Simulation summary

crystal  symmetry  system  functional  remark  result
Co1 Fe6  -  film, in (112̄0) orientation,, approx. thickness: 10 Å, orientation: {321} (parent cubic basis), substitution: Mn for outermost Fe  HSE  -  density of states within about 0.2 eV of the Fermi level 0.332 states/eV per atom; spin polarisation near the Fermi level -31.99 %; largest spin moment on one atom 3.913 μB
Pd1 Sb4 Si2 Ti8  No. 5  neutral interstitial O (Oᵢ), 30-atom supercell  GGA-PBEsol  doubtful: it relaxed to a cell whose proportions differ from the given one's by over 8%  density of states within about 0.4 eV of the Fermi level 0.773 states/eV per atom
Ge4 Ir1  No. 152  Sn incorporated on the Ir sublattice (Sn_Ir), 1-in-6 replacement  HSE  doubtful: it includes the strain energy of another functional's geometry  substitution energy 4.00 eV
Nb1 S6 Se2 W3  No. 44  neutral W-site vacancy (V_W) (next to 3 S and 3 Se), 24-atom supercell  r²SCAN+D3(BJ)  -  mean outward shift of the defect site's first shell of neighbours 0.042 Å; largest shift of a host atom 0.418 Å
Ga5 In1 Sb6  No. 1  Zn incorporated on the In sublattice (Zn_In), 1-in-4 replacement  r²SCAN  -  lattice constant a 4.366 Å; lattice constant b 7.572 Å; lattice constant c 11.56 Å; mean distance from the doped site to its 4 nearest neighbours 2.606 Å; change in volume per atom -1.192 %
chalcopyrite ZnSnAs2  I-42d  Mg substituting for Zn, 1 in 8  r²SCAN  -  substitution energy -0.53 eV
Hf2Ni9Al  P4/mmm  neutral Ni vacancy (site 4 of 4), 48-atom cell, from the pure elements  r²SCAN  -  formation energy 1.69 eV
Ge4 Ni4 Sc3  No. 71  Si incorporated on the Ge sublattice (Si_Ge) (9-fold site), 1-in-12 replacement  GGA-PBEsol  -  substitution energy -0.10 eV